Calculated properties

| compound | symmetry | system | theory | theoretical Eg [eV] |
|---|---|---|---|---|
| C12H4I4Se2S4 | P-1 | external pressure of 4 GPa | HSE06 | 0.21 |